Within HSE06 ΔSCF on r2SCAN geometries, an In atom (with a share of the trapped electrons; neighbours O at 2.08, 2.09, 2.13 and 2.33 Å; nearest metal In at 2.89 Å; 1.95 Å from the defect) at an O vacancy with one H 3.3 Å away (charge -1; as H on metal; the missing O was bonded to 3 In and 1 Zn; the metals nearest to the vacant site are In at 1.8 Å, In at 1.9 Å, In at 2.0 Å, In at 3.4 Å and In at 3.5 Å) in amorphous In-Zn mixed oxide with a molar In-to-Zn ratio of 2:1 (remark: not checked against measurements; a learned potential made the glass; metals trap two of the electrons, and in HSE06 such forms are almost never as stable as charge +1; without the cell's charged background, about 0.2 eV higher per unit of positive charge) is found to have a core-electron binding energy shift ΔCEBE of In 3d from the In mean in the defect-free film of -0.34 eV.
Within HSE06-D3(BJ)//r2SCAN+rVV10, the reaction O-H* + O-AlEt2* → (O)2AlEt* + C2H6 (later ligand exchange; following O-H* + AlEt3 → O-AlEt2* + C2H6; the grafted Al is bonded to one O and one OH of the surface) on OH-terminated amorphous Ta₂O₅ (4.7 OH/nm²) (surface supercell of 1.27 nm²) (remark: r2SCAN+rVV10 missed its lab check on barriers; one patch of a glass that a learned potential made) is found to have an energy barrier of 1.08 eV and a reverse activation energy from the adsorbed products of 1.66 eV.
Within optB88-vdW//rev-vdW-DF2, the reaction Co(iPr-amd)2* → Co(CH3CH(CH3)NC(CH3)NC(CH3)CH3)(iPr-amd)* + H* on Co/Si-terminated CoSi(100) precovered with 2.6 CH3 per nm² (1.56 nm² cell, iPr-amd: N,N'-diisopropylacetamidinate) (remark: the same calculation in rev-vdW-DF2 missed its lab check on clean surfaces' barriers; a bond is so stretched that an adsorbate may be little more than its pieces; the barrier may be far too high, as the path may not begin at the reactant's lowest pose) is found to have an activation energy from the adsorbed reactant of 0.97 eV.
Within HSE06 on r2SCAN geometries, an O atom (bonded to 2 In and 2 Zn; 3.80 Å from the defect) at interstitial H (charge -1; as H on metal; nearest metals In at 1.9 Å, Zn at 2.0 Å, In at 2.2 Å, In at 3.0 Å and In at 3.4 Å) in amorphous In-Zn mixed oxide with a molar In-to-Zn ratio of 1:1 (remark: such values missed their lab check; a learned potential made the glass; usually not the lowest form at this charge; includes a lasting rearrangement of the glass) is found to have an electric quadrupole coupling constant C_Q of the O-17 nucleus of -2.18 MHz.